DFT results

Calculations on CH$_{3}$N(CH$_{2}$)CH$_{3}$(a) → CH$_{3}$N(CH$_{2}$)CH$_{2}$(a) + H(a) on the Al-terminated (100) face of RuAl with optB88-vdW//rev-vdW-DF2 (remark: not checked against measurements) yield a reaction energy (each species adsorbed separately) of 0.04 eV.
With PBE0-D3(BJ) on r²SCAN+rVV10 geometries, we obtain for the reaction Si-O + H2O → Si-OH + H-O of one molecule with one Si-O bond in densified amorphous SiO$_{2}$ network (single reaction site picked for a low TS: breaking bond 1.65 Å, first shell of attacked Si 4 O, first shell of leaving O 2 Si, angle at leaving atom 123°) (remark: the same calculation in r2SCAN+rVV10 missed its lab check on reaction energies; the glass is a bond-switching model) a reaction energy (from the free gas and the empty glass, negative if favourable) of -0.86 eV.
Calculations on the reaction Al(N(CH3)2)2(Cp)* → Al(N(CH3)2)(Cp)* + N(CH3)2* on Al-terminated Al3Ta(110) with RPBE//rev-vdW-DF2 (remark: this method puts whole depositions too far uphill) yield a reaction energy (each species adsorbed separately) of -0.38 eV.
Calculations on CH$_{3}$CH(CH$_{3}$)OH* → CH$_{3}$CH(CH$_{3}$)O* + H* on W(110) with rev-vdW-DF2 (remark: not checked against measurements) yield a reaction energy (each species adsorbed separately) of -1.53 eV.
With RPBE//rev-vdW-DF2, we obtain for the reaction SiI3OCH3* → CH3O* + SiI3* on Si-terminated NbSi2(10-12) (remark: not checked against measurements) a reaction energy (each species adsorbed separately) of -0.89 eV.
Calculations on the reaction Al(CH3CH(CH2)CH3)3* + Ni(tmeda)Cl2* → Al(CH3CH(CH2)CH3)3Cl* + Ni(tmeda)Cl* on Al/Ni-terminated NiAl(110) (tmeda: tetramethylethylenediamine) with RPBE//rev-vdW-DF2 (remark: this method puts whole depositions too far uphill) yield a reaction energy (each species adsorbed separately) of -0.63 eV.
Calculations on the reaction Mo(N(CH3)2)(NH3)* → Mo(HN(CH3)2)(NH2)* on Mo/N-terminated β-Mo2N(001) with r²SCAN+rVV10//rev-vdW-DF2 (remark: this method puts whole depositions too far uphill) yield a reaction energy (each species adsorbed separately) of -0.08 eV.
Calculations on the reaction SiH2OCH(CH2N(CH3)2)(CH3)* → dmap* + SiH2* on Ni-terminated δ-Ni2Si(100) (axes b < a < c) (dmap: 1-dimethylamino-2-propoxide) with r²SCAN+rVV10//rev-vdW-DF2 (remark: not checked against measurements) yield a reaction energy (each species adsorbed separately) of 0.36 eV.
Calculations on O–P bond cleavage in adsorbed PO on Ru(0001), leaving O* and P* with rev-vdW-DF2 (remark: not checked against measurements) yield a reaction energy (each species adsorbed separately) of -0.83 eV.
With optB88-vdW//r²SCAN+rVV10, we obtain for the reaction HfCl4 → HfCl4 (which only trades Cl with the surface, and is left with no bond to it) on Si(100) (2×1) reconstructed surface with every dimer atom capped by one Cl (A = 1.18 nm² per cell) (remark: not checked against measurements; a product has no bond to the surface, and might desorb) a reaction energy (from the separated reactants to the adsorbed products) of -0.43 eV.
Calculations on the etch step *HfF2 + HCl(g) → *HfF2-Cl + H (on 1 O) (HCl splitting its H-Cl bond) on fluorinated monoclinic HfO2(001), with 7.6 bridging F per nm² (surface area of 1.06 nm² per cell) with ωB97M-V//r²SCAN+rVV10 (remark: not checked against measurements; the surface is metastable, as it has a lower form) yield a reaction energy (from the separated reactants to the product) of -1.47 eV.
Calculations on the reaction Al(CH2CHCH2)I* → Al(CH2CHCH2)* + I* on Al/Rh-terminated RhAl(110) with optB88-vdW//rev-vdW-DF2 (remark: this method puts whole depositions too far uphill) yield a reaction energy (each species adsorbed separately) of -0.24 eV.
Calculations on the reaction CuCl* + SiH3* → Cu* + SiH3Cl* on Cu(111) with r²SCAN+rVV10//rev-vdW-DF2 (remark: this method puts whole depositions too far uphill) yield a reaction energy (each species adsorbed separately) of 0.64 eV.
With r²SCAN+rVV10//rev-vdW-DF2, we obtain for the reaction Ir(EtCp)* + H* → Ir* + EtCpH* on Ir(211) (EtCpH: 1-ethylcyclopentadiene) (remark: this method puts whole depositions too far uphill) a reaction energy (each species adsorbed separately) of 0.47 eV.
With r²SCAN+rVV10, we obtain for the reaction W(CO)6 → W(CO)5* + CO at a full inhibitor layer of aniline (bound by aniline + OH* → C6H6N* + H2O; 4.5 per nm²), less one molecule per cell, on amorphous Al$_{2}$O$_{3}$ surface bearing 7.2 OH groups per nm² (A = 1.11 nm² per cell) (remark: not checked against measurements; one patch of a glass that a learned potential made; the slab has a lower form) a reaction energy (from the separated reactants to the adsorbed products) of 2.06 eV and a reaction energy (from the separated reactants to the separated products) of 2.16 eV.
Calculations on the reaction Mo(cyclo[C(CHCH3)CHCHCHCHCH])(PhEt)* → Mo(PhEt)* + cyclo[C(CHCH3)CHCHCHCHCH]* on Mo(111) (PhEt: ethylbenzene) with rev-vdW-DF2 (remark: this method puts whole depositions too far uphill) yield a reaction energy (each species adsorbed separately) of -0.32 eV.
Calculations on scission of surface-bound CHC into surface-bound CH and a carbon adatom on Pt(111) with RPBE//rev-vdW-DF2 (remark: not checked against measurements) yield a reaction energy (each species adsorbed separately) of -0.84 eV.
With r²SCAN+rVV10, we obtain for the reaction Mo(NMe2)4 → C8H23MoN4* + H* (by C-H scission, on the surface's metal atoms; Mo(NMe2)4 = tetrakis(dimethylamido)molybdenum) on TiN(100) (clean surface) (A = 1.16 nm² per cell) (remark: not checked against measurements; other bonds change too) a reaction energy (from the separated reactants to the adsorbed products) of -3.65 eV.
Calculations on the reaction MoO2Br* → MoO2* + Br* on Si-terminated Mo3Si(110) with optB88-vdW//rev-vdW-DF2 (remark: this method puts whole depositions too far uphill) yield a reaction energy (each species adsorbed separately) of -0.12 eV.
Calculations on bromine transfer from adsorbed SiBrCl$_{2}$ to the Si-terminated TiSi(210) surface (b < c < a setting) to form adsorbed SiCl$_{2}$ with rev-vdW-DF2 (remark: not checked against measurements) yield a reaction energy (each species adsorbed separately) of -0.12 eV.
With r²SCAN+rVV10, we obtain for the reaction Si-CH3 + H2 → Si-H + CH4 of one molecule with one Si-CH3 bond in non-crystalline SiC hydrogenated to 42 at.% H (cell formula Si$_{40}$C$_{44}$H$_{60}$) (average of 3 typical bonds) (remark: this method missed its lab check on reaction energies; the glass is a bond-switching model) a reaction energy (from the free gas and the empty glass, with the by-product removed to the gas, negative if favourable) of -0.19 eV.
Calculations on the reaction CH3* + H* → CH4(g) (recombinative desorption) at two bonded surface atoms (Sc-CH3 and N-H) on otherwise clean (10$\bar{1}$0)-oriented GaN surface (A = 1.32 nm² per surface cell) with RPBE//r²SCAN+rVV10 (remark: not checked against measurements) yield a reaction energy (to the separated products) of 0.14 eV.
With optB88-vdW//rev-vdW-DF2, we obtain for the dissociation of adsorbed SiF$_{2}$I into adsorbed SiF$_{2}$ and I on the Ni/Si-terminated NiSi(111) surface (remark: not checked against measurements) a reaction energy (each species adsorbed separately) of -0.55 eV.
With RPBE//rev-vdW-DF2, we obtain for the dissociation of SiClOC(CH$_{3}$)(CHC(CH$_{3}$)(O))* into acac* and SiCl* on Si-terminated IrSi(011) (b < a < c setting) (acac: acetylacetonate) (remark: not checked against measurements) a reaction energy (each species adsorbed separately) of 0.74 eV.